DFT results

According to r²SCAN+rVV10, a self-trapped electron in MoSeS (P-6m2) (remark: no self-trapped carrier was found) has a trapping energy of 0.00 eV.

At the r2SCAN level, an excess electron self-trapped as a small polaron in NaBa3TaO6 (R-3c, rhombohedral) shows a trapping energy of 0.02 eV, a level below conduction band of 0.93 eV and a distortion energy of 0.91 eV.

At the r2SCAN level, an excess electron self-trapped as a small polaron in ordered In0.5Ga0.5N (I-42d, tetragonal) (remark: no self-trapped carrier was found) shows a trapping energy of 0.00 eV.

According to r2SCAN, an excess electron self-trapped as a small polaron in Sr2CrN3 (P-1, triclinic) (remark: no self-trapped carrier was found) has a trapping energy of 0.00 eV.